a (001)-oriented InSb2S4F surface [No. 12] (SbS-terminated, with S beneath, from the bulk band edges) was studied in r²SCAN+rVV10, where its valence band maximum below the vacuum level equals 5.3 eV.
a (041)-oriented Fe2TlS2 surface [No. 63] (terminated by half a plane of Tl, with S beneath, from the bulk band edges) was studied in HSE06, where its valence band maximum below the vacuum level equals 4.5 eV.
Within r²SCAN, a (100)-oriented VGaMg2N4 surface [No. 31] (terminated by half a plane of Mg2N2, with GaVN2, Mg2N2 and GaVN2 beneath, from the bulk band edges) is found to have a valence band maximum below the vacuum level of 4.8 eV.
The (100) surface of marcasite FeTe2 [Pnnm] (ending in Te over Fe, from the bulk band edges) was studied in r²SCAN, where its valence band maximum below the vacuum level equals 4.9 eV.
a (100)-oriented enargite-type copper selenophosphate surface (CuPSe2-terminated, with Cu2Se2 beneath, from the bulk band edges) was studied in r²SCAN, where its valence band maximum below the vacuum level equals 5.5 eV.
Within HSE06, a (111) slab of Bi2(CO3)3 (dibismuth tricarbonate) [No. 199] (terminated by 3 O, with 3 O and 3 O beneath, from the bulk band edges) is found to have a valence band maximum below the vacuum level of 8.1 eV.
Within r²SCAN, a (11-1)-oriented AlCuTeS surface [No. 9] (Te-terminated, with Al, Te and Al beneath, from the bulk band edges) is found to have a valence band maximum below the vacuum level of 5.3 eV.
Within HSE06, the (001) surface of RbCdBr3 [Pnma] (ending in Br over Cd, from the bulk band edges) is found to have a valence band maximum below the vacuum level of 7.7 eV.
a (10-10)-oriented NbPr3O4Cl6 surface [No. 176] (Cl-terminated, with Cl beneath, from the bulk band edges) was studied in r²SCAN (remark: 4f levels left out), where its valence band maximum below the vacuum level equals 8.7 eV.
Within r²SCAN+U, a (0001)-oriented NiSb3P6O24 surface [No. 146] (Sb-terminated, with 3 O beneath, from the bulk band edges) is found to have a valence band maximum below the vacuum level of 7.8 eV.
a (100)-oriented TlNa3Cs2O4 surface [No. 14] (Na-terminated, with Na and 2 Cs beneath, from the bulk band edges) was studied in HSE06, where its valence band maximum below the vacuum level equals 4.0 eV.
Within r²SCAN+U, a (0001)-oriented SnNiTeO6 surface [No. 163] (terminated by half a plane of NiTe, with 3 O beneath, from the bulk band edges) is found to have a valence band maximum below the vacuum level of 7.0 eV.